Q: What does GGA-PBEsol give for AsCs2P2 in C2/m (remark: doubtful: the cell and its end members may not have kept one structure)?
A: The mixing energy relative to Cs2As3 and Cs2P3 in the Fmmm structure is 17.58 meV atom⁻¹.

Task: estimate the PBE0 result for ordered Cs2As0.5P2.5 in Cm (remark: doubtful: it includes the strain energy of another functional's geometry).
Answer: mixing energy relative to Cs2As3 and Cs2P3 in the Fmmm structure 10.13 meV atom⁻¹